DFT results

## Mn substituting for Sc at the Al3Sc(111)/Ta-terminated WC-type TaN(0001) coincidence interface, energetically preferred site, 0.87 nm² of interface per solute atom, 1:4 surface cells matched at 0°, mismatch strain of -1.6% and -1.6% taken up by TaN
r²SCAN results
remark: an idealized interface, with no sites tried inside the TaN
nearest Al neighbour distance from the Mn solute: 2.77 Å
nearest Ta neighbour distance from the Mn solute: 3.01 Å
QTAIM charge of the Mn solute: -0.05 e
atomic magnetic moment of the Mn solute, Hirshfeld partitioning: 3.40 μB
Mn solute Voronoi volume: 16.6 Å^3